non-crystalline In2O3, In atom (bonded to 5 O; 2.89 Å from the defect) at an O vacancy holding two H (charge 0; as two H on metals; the missing O was bonded to 4 In; nearest metals In at 2.0 Å, In at 2.1 Å, In at 2.9 Å, In at 3.2 Å and In at 3.6 Å) | DFT (r2SCAN) (remark: such values missed their lab check, which had only other elements; a learned potential made the glass; the structure isn't a minimum in HSE06) | quadrupole coupling C_Q of ¹¹⁵In 277 MHz | field-gradient asymmetry η 0.73